First-principles data

Q: What does HISS give for a V_O–F pair near the orthorhombic Hf0.5Zr0.5O2(100)/amorphous SiO2 heterointerface (distance from interface 1 into the amorphous SiO2: 5.7 Å) (remark: one site in one model; the same calculation in HSE06 missed its lab check)?
A: The thermodynamic transition level (+1/0) with respect to the valence band maximum of orthorhombic Hf0.5Zr0.5O2 is 4.72 eV and the thermodynamic transition level (0/-1) with respect to the valence band maximum of orthorhombic Hf0.5Zr0.5O2 is 6.05 eV.